Computed values

## CaTi2O4-type ferrosoferric oxide
PBEsol+DMFT at 600 K results
share of one kind of magnetic ion in the states at the poorer edge of the gap by DMFT: 29 %

## barium nickel tungstate in No. 225
r2SCAN+DMFT at 600 K results
share of one kind of magnetic ion in the states at the poorer edge of the gap by DMFT: 0.00 %

## Mg3FeO4 in No. 12
PBEsol+DMFT at 600 K results
share of one kind of magnetic ion in the states at the poorer edge of the gap by DMFT: 87 %